Simulation summary

[rev-vdW-DF2] Ir(cyclo[C(CH2)CHCHCHCH])(chd)* dissociation on Ir(211) (forming Ir(chd)* + cyclo[C(CH2)CHCHCHCH]*), chd: 1,3-cyclohexadiene (remark: an earlier saddle may be higher): transition-state Ir–C bond length for the bond being broken = 2.96 Å, ν‡ (magnitude of the imaginary frequency, fixed slab) = 84 1/cm, net charge on the adsorbate at the saddle point (Bader partitioning) = -0.33 e, ZPE difference between transition state and initial state = -0.02 eV